Computed values

PBEsol on HSE06 geometries run on ferroelectric orthorhombic hafnia, defect pair of a nitrogen-for-oxygen substitution and a zirconium-for-hafnium substitution, charge 0, spin 1/2, on the O site with 3 Hf at a mean 2.10 Å, about C1 symmetry, nucleus: Hf with 6 O at 2.04 to 2.26 Å and 1 N at 2.18 Å, 2.18 Å from the atom with the most spin (remark: the electron may be partly the host's own) finished: spin density integrated over the atom's Voronoi cell = -0.005 electrons